Computed values

## Ge₂KN₃ (Cmc2₁)
HSE06+D3 results
volume: 13 Å³ per atom